{"compound": "amorphous InGaZnO4 of low density (5.53 g/cm³)", "system": "O atom (bonded to 2 In and 1 Ga; 3.24 Å from the defect) at interstitial H (charge +1; as a hydroxyl; nearest metals In at 2.5 Å, Zn at 2.6 Å, In at 2.6 Å, Zn at 2.7 Å and Ga at 2.9 Å)", "method": "HSE06 on r2SCAN geometries", "remark": "such values missed their lab check; a learned potential made the glass; includes a lasting rearrangement of the glass", "¹⁷O quadrupolar coupling constant C_Q [MHz]": 4.83}